First-principles data

At the DFT (r2SCAN) level, Hg3Al3S3I2Br (P31m) shows a longitudinal speed of sound in a polycrystal of 2.479 km/s, a transverse speed of sound in a polycrystal of 1.386 km/s and an elastic Debye temperature of 148.3 K. At the DFT (PBEsol) level, CaLaS2F (P4/nmm) shows a formation energy of -2.59 eV per atom. According to hybrid DFT (HSE06), Pt5SnSb (P4/mmm, #123) (remark: without LO-TO splitting) has a highest zone-center phonon of 210 cm⁻¹. At the BEEF-vdW level, HfTaAl2 (Cmmm, #65) shows a volume of 17.7 Å³ per atom. According to BEEF-vdW, Hf3CN2 (I4/mmm, #139) has a density of states within about 0.2 eV of the Fermi level of 0.235 states/eV per atom. According to DFT (LDA), AuNa3 (I4/mmm, #139) has a density of states within about 0.4 eV of the Fermi level of 0.287 states/eV per atom. According to MACE-MPA-0 (machine-learned potential), K2WOCl5 (I4mm) has a lowest optical phonon at the zone centre (negative if imaginary) of -26.24 cm⁻¹. According to optB88-vdW, PtGeSi (Imm2, #44) (remark: without LO-TO splitting) has a highest zone-center phonon of 246 cm⁻¹.